First-principles data

Crystal, Space group, System, Method, Remark, Si-29 contact hyperfine constant [MHz], Anisotropic ²⁹Si hyperfine constant b (A∥ = a + 2b) [MHz]
4H-silicon carbide, -, "vacancy–sulfur complex (Vac_Si–S_C), 4H polytype, charge 0, spin 1, on the hexagonal site of C and the hexagonal site of Si, about Cs symmetry, nucleus: Si with 4 C at 1.83 to 1.91 Å, 1.83 Å from the atom with the most spin, mean of 2 alike, the higher in isotropic coupling's size of 2 such", PBEsol on HSE06 geometries, the isotropic part lacks core polarization, 9.51, -0.44
diamond cubic silicon, "Fd-3m, #227", "vanadium interstitial defect adjacent to substitutional gold, charge +2, spin 1, about C2v symmetry, nucleus: Si with 4 Si at 2.35 to 2.36 Å, 4.8 Å from the atom with the most spin, mean of 2 alike", DD-PBE0 on HSE06 geometries, the isotropic part lacks core polarization, -9.41, 0.58
hexagonal boron nitride, -, "vacancy–silicon complex (Vac_N–Si_B), at the measured lattice, charge -1, spin 1/2, about C2 symmetry, nucleus: Si with 2 N at 1.85 to 1.86 Å and 2 B at 1.96 to 1.97 Å, part of the defect and with the most spin", DD-PBE0 on HSE06 geometries, the isotropic part lacks core polarization, -25.7, -47.4
α-quartz SiO2, P3221, "S on O's site next to S on O's site, charge +1, spin 1/2, about C2 symmetry, nucleus: Si with 3 O at 1.59 to 1.60 Å and 1 S at 2.13 Å, 2.13 Å from the atom with the most spin, mean of 2 alike", DD-PBE0 on HSE06 geometries, the isotropic part lacks core polarization, 15.0, -0.70
zinc-blende SiGe, F-43m, "Co on Si's site, an ordered alloy, charge 0, spin 1/2, about C3v symmetry, nucleus: Si with 4 Ge at 2.40 to 2.41 Å, 3.89 Å from the atom with the most spin, mean of 6 alike", DD-PBE0 on HSE06 geometries, may be spin-contaminated; the isotropic part lacks core polarization, -0.30, 1.75
hafnon (hafnium silicate), -, "cobalt atom occupying a hafnium lattice site (Co_Hf), charge -3, spin 1, about C2v symmetry, nucleus: Si with 4 O at 1.59 to 1.64 Å, 3.77 Å from the atom with the most spin, mean of 2 alike", DD-PBE0 on HSE06 geometries, the isotropic part lacks core polarization, -0.83, -0.33